Computed values

Sc3PtAuIn3 (space group P-6, #174) by r2SCAN → unscreened plasma frequency 4.12 eV, vF,rms 5.05 ×10⁵ m/s, ρ0λ product 15.6 ×10⁻¹⁶ Ω m², min. plasma freq. 3.00 eV, plasma frequency along the direction where it is highest 5.73 eV, figure of merit ρλ along the optimal transport axis 8.80 ×10⁻¹⁶ Ω m²
La2Y3Mg (space group P-1, #2) by r2SCAN → unscreened plasma frequency 1.85 eV, vF,rms 1.90 ×10⁵ m/s, ρ0λ product 30.1 ×10⁻¹⁶ Ω m², min. plasma freq. 1.59 eV, plasma frequency along the direction where it is highest 1.99 eV, figure of merit ρλ along the optimal transport axis 26.4 ×10⁻¹⁶ Ω m²